Computed values

## extra Ni atom in H-free amorphous silicon oxycarbide with 9% C, charge +2, mean over cells' lowest sites
r²SCAN results
remark: this method missed its lab check; the glass is a bond-switching model
minimum interatomic distance to Ni: 1.92 angstrom